First-principles data

* Na2Bi2PaSe6 (space group C2/m, #12): r²SCAN+rVV10 net magnetic moment 0.1 μB/atom
* V6Cr5Ir (space group Immm, #71): r²SCAN net magnetic moment 0.2 μB/atom
* CrTi2Se6 (space group C2/m, #12): r²SCAN+rVV10 net magnetic moment 0.3 μB/atom
* Li2Ni(PO4)2 (space group Cm, #8): r²SCAN+U net magnetic moment 0.3 μB/atom
* Sr2MnTeO6 (space group P21/c): r²SCAN+U net magnetic moment 0.0 μB/atom
* CeFeCl6 (space group C2/m, #12): r²SCAN+U+rVV10 net magnetic moment 0.0 μB/atom
* Mn2TiTe4 (space group C2/m, #12): r²SCAN net magnetic moment 1.4 μB/atom
* UNiPN (space group P4/nmm, #129): r²SCAN net magnetic moment 0.0 μB/atom
* Sr2UPuN4 (space group P2/m): r²SCAN net magnetic moment 0.7 μB/atom
* Rb4LiCd3F12 (space group Im-3m, #229): r²SCAN net magnetic moment 0.1 μB/atom
* Y5Co2 (space group C2/c, #15): r²SCAN net magnetic moment 0.0 μB/atom
* Th2Ni17-type Yb2Co17: r²SCAN net magnetic moment 1.6 μB/atom; vs measured: saturation moment per atom = 1.08 μB (Th2Ni17 type, 4.2 K)
* Sr2La14Cu5Zn3O32 (space group Pm): r²SCAN net magnetic moment 0.0 μB/atom
* BiMoF6 (space group R-3, #148): r²SCAN+U net magnetic moment 0.4 μB/atom
* KCuAuBr6 (space group P1, #1): r²SCAN+rVV10 net magnetic moment 0.0 μB/atom
* CsGd(CO3)2 (space group P-1, #2): r²SCAN net magnetic moment 0.0 μB/atom
* BiMnO4 (space group I41md, #109): r²SCAN+U net magnetic moment 0.7 μB/atom
* Ag2MgSbSe4 (space group I-4, #82): r²SCAN+rVV10 net magnetic moment 0.1 μB/atom
* Sr3Ce2UAs6 (space group C2/m, #12): r²SCAN+rVV10 net magnetic moment 0.0 μB/atom
* quadruple perovskite YMn3Al4O12: r²SCAN+U net magnetic moment 0.0 μB/atom
* EuY2UN4 (space group P21/m): r²SCAN net magnetic moment 1.0 μB/atom
* ScPuF6 (space group Fm-3m, #225): r²SCAN net magnetic moment 0.6 μB/atom
* Sr4CaCr2O6S2 (space group P-4m2, #115): r²SCAN net magnetic moment 0.0 μB/atom
* Eu2SeBr2 (space group P-3m1): r²SCAN+rVV10 net magnetic moment 2.8 μB/atom
* Mg2Fe3Ge (space group P63/mmc, #194): r²SCAN net magnetic moment 0.0 μB/atom
* Ba6Mn5O15 (space group R32): r²SCAN+U net magnetic moment 0.0 μB/atom
* K2U2TiS6 (space group C2/m): r²SCAN+rVV10 net magnetic moment 0.5 μB/atom
* Ag3Fe(AsO4)2 (space group C2/m): r²SCAN+U net magnetic moment 0.0 μB/atom
* Ca2PaH8 (space group Immm): r²SCAN net magnetic moment 0.1 μB/atom
* Tl6Fe3Cl14 (space group P1, #1): r²SCAN+U+rVV10 net magnetic moment 0.2 μB/atom
* MoCo2Ir (space group Cmcm, #63): r²SCAN net magnetic moment 0.0 μB/atom
* TlCuF3 (space group I4/mcm, #140): r²SCAN net magnetic moment 0.0 μB/atom